DFT results

* polar o-Hf0.5Zr0.5O2 with 6.25% of the cations replaced by Sc and 1.56% of the O sites left vacant as compensation, (001) film at -3% biaxial strain, one quasi-random Hf15Zr15Sc2O63 cell, uniform polarization reversal with the polar and spacer layers swapping roles: DFT (PBEsol) (remark: the same calculation in r2SCAN+rVV10 missed its lab check; real films switch at far lower fields) homogeneous-switching coercive field from the path's steepest slope, forward 11.3 MV/cm, Ec,int from the path's maximum slope, backward direction 10.6 MV/cm
* polar o-ZrO2 with 3.12% of the cations replaced by Mg and 1.56% of the O sites left vacant as compensation, (111) film at -2% biaxial strain, one quasi-random Zr31MgO63 cell, uniform polarization reversal with the polar and spacer layers swapping roles: r²SCAN+rVV10 (remark: this method missed its lab check; real films switch at far lower fields) homogeneous-switching coercive field from the path's steepest slope, forward 7.8 MV/cm, Ec,int from the path's maximum slope, backward direction 5.1 MV/cm
* polar orthorhombic (Pca21) HfO2 with V on 6.25% of the cation sites and N on 3.12% of the anion sites, stress-free, one quasi-random Hf30V2O62N2 cell, uniform polarization reversal with oxygen crossing the cation planes, through Pbcm: DFT-LDA (remark: the same calculation in r2SCAN+rVV10 missed its lab check; real films switch at far lower fields) homogeneous-switching coercive field from the path's steepest slope, forward 18.6 MV/cm, Ec,int from the path's maximum slope, backward direction 18.5 MV/cm
* polar orthorhombic (space group No. 29) Hf0.5Zr0.5O2 co-substituted with Y (6.25% of cation sites) and Ge (3.12% of cation sites) plus compensating O-site vacancies (1.56% of O sites), stress-free, one quasi-random Zr15Hf14Y2GeO63 cell, uniform polarization reversal with oxygen crossing the cation planes, through Pbcm: r2SCAN meta-GGA (remark: the same calculation in r2SCAN+rVV10 missed its lab check; real films switch at far lower fields) homogeneous-switching coercive field from the path's steepest slope, forward 17.9 MV/cm, Ec,int from the path's maximum slope, backward direction 18.9 MV/cm
* polar Pca2₁ phase of Hf0.5Zr0.5O2 with 6.25 cat.% Ce, (111) film at -1% biaxial strain, one quasi-random Hf15Zr15Ce2O64 cell, uniform polarization reversal through the tetragonal structure: DFT (PBEsol) (remark: the same calculation in r2SCAN+rVV10 missed its lab check; real films switch at far lower fields) homogeneous-switching coercive field from the path's steepest slope, forward 10.5 MV/cm, Ec,int from the path's maximum slope, backward direction 11.2 MV/cm
* polar orthorhombic (space group No. 29) Hf0.5Zr0.5O2 co-substituted with Y (3.12% of cation sites) and Sc (3.12% of cation sites) plus compensating O-site vacancies (1.56% of O sites), stress-free, one quasi-random Hf15Zr15YScO63 cell, uniform polarization reversal with the polar and spacer layers swapping roles: r2SCAN meta-GGA (remark: the same calculation in r2SCAN+rVV10 missed its lab check; another path to the same state is lower; real films switch at far lower fields) homogeneous-switching coercive field from the path's steepest slope, forward 14.7 MV/cm, Ec,int from the path's maximum slope, backward direction 11.4 MV/cm
* polar o-ZrO2 with 6.25% of the cations replaced by Sc and 1.56% of the O sites left vacant as compensation, (111) film at +1% biaxial strain, one quasi-random Zr30Sc2O63 cell, uniform polarization reversal with oxygen crossing the cation planes, through Pbcm: DFT-LDA (remark: the same calculation in r2SCAN+rVV10 missed its lab check; real films switch at far lower fields) homogeneous-switching coercive field from the path's steepest slope, forward 16.7 MV/cm, Ec,int from the path's maximum slope, backward direction 16.3 MV/cm
* wurtzite Al0.67Sc0.33N with 8.33% Y on the cation sublattice, (0001) film at +1% biaxial strain, one quasi-random Al28Sc16Y4N48 cell, uniform polarization reversal through the layered hexagonal structure: DFT (PBEsol) (remark: the same calculation in r2SCAN+rVV10 missed its lab check; real films switch at far lower fields) homogeneous-switching coercive field from the path's steepest slope, forward 14.2 MV/cm, Ec,int from the path's maximum slope, backward direction 14.3 MV/cm
* polar o-Hf0.5Zr0.5O2 with 6.25% of the cations replaced by B and 1.56% of the O sites left vacant as compensation, stress-free, one quasi-random Hf15Zr15B2O63 cell, uniform polarization reversal through the tetragonal structure: r2SCAN meta-GGA (remark: the same calculation in r2SCAN+rVV10 missed its lab check; the tetragonal structure is distorted; real films switch at far lower fields) homogeneous-switching coercive field from the path's steepest slope, forward 54.6 MV/cm, Ec,int from the path's maximum slope, backward direction 25.5 MV/cm
* ZrO2 (Pca2₁), (111) film at +3% biaxial strain, uniform polarization reversal with oxygen crossing the cation planes, through Pbcm: r2SCAN meta-GGA (remark: the same calculation in r2SCAN+rVV10 missed its lab check; real films switch at far lower fields) homogeneous-switching coercive field from the path's steepest slope, forward 15.6 MV/cm, Ec,int from the path's maximum slope, backward direction 15.6 MV/cm
* wurtzite GaN with 33.3% Dy on the cation sublattice, stress-free, one quasi-random Ga32Dy16N48 cell, uniform polarization reversal through the layered hexagonal structure: r²SCAN+rVV10 (remark: this method missed its lab check; real films switch at far lower fields) homogeneous-switching coercive field from the path's steepest slope, forward 23.3 MV/cm, Ec,int from the path's maximum slope, backward direction 24.0 MV/cm
* wurtzite GaN with Sc on 16.7% of the cation sites, with the dopants confined to every second basal plane, stress-free, Ga40Sc8N48 cell, uniform polarization reversal through the layered hexagonal structure: DFT-LDA (remark: the same calculation in r2SCAN+rVV10 missed its lab check; real films switch at far lower fields) homogeneous-switching coercive field from the path's steepest slope, forward 32.8 MV/cm, Ec,int from the path's maximum slope, backward direction 32.8 MV/cm